Compound; Case; Theory; Remark; Result
Pca2_1 HfO2 (111) slab in vacuum (2 cation layers); P along c, 1 F⁻ adsorbed on the P+ surface and 1 F substituting for O on the P− surface per 45 Å²; r²SCAN+rVV10; "the same calculation in HSE06 missed its lab check; the k-mesh can miss a band edge"; "ionisation potential from the bulk valence band maximum at the positively polarised face 7.95 eV; ionization energy (IE) from the bulk VBM at the face with negative polarization charge 7.31 eV"
free-standing Hf0.5Zr0.5O2 slab (parent phase: tetragonal P42/nmc, orientation: (101), cation layers: 5); Miller indices referred to a 3.6 × 3.6 × 5.2 Å cell, alternating Hf and Zr planes, 1 O adsorbed as peroxide per 45 Å² cell on each surface; one-shot HSE06 on r²SCAN+rVV10 orbitals and geometries; "this method missed its lab check; the k-mesh can miss a band edge"; E_vac − E_VBM(bulk) averaged over both surfaces 8.95 eV
free-standing ZrO2 slab (parent phase: monoclinic P21/c, orientation: (011), cation layers: 8); NH substituted for O on both faces, 1 per face per 38 Å² cell; r²SCAN+rVV10; "not checked against measurements; sensitive to the arrangement of H; the k-mesh can miss a band edge"; "mean ionization potential (IP) of the top and bottom surfaces 6.04 eV; electron affinity χ (two-surface average) 2.12 eV; calculated electronic band gap (counting any surface states) 3.93 eV"